First-principles data

Co$_{2}$HfSi$_{2}$ (space group I4/mmm) | DFT-PBEsol | resistivity ρ at 300 K 12.5 μΩ·cm